{"compound": "LaPd2P2", "space_group": "I4/mmm", "system": "element: Pd", "method": "r2SCAN, initial state alone", "site-averaged Pd 3d5/2 BE (initial-state approximation) [eV]": 335.85, "initial-state ΔEB of Pd 3d5/2 (max − min over sites) [eV]": 0.00}